Calculated properties

crystal	method	remark	surface reaction energy ΔE, each adsorbate in its own cell [eV]
the reaction MoO2(C2H4)Cl* → MoO2Cl* + C2H4* on Mo(110)	optB88-vdW//rev-vdW-DF2	this method puts whole depositions too far uphill	-0.23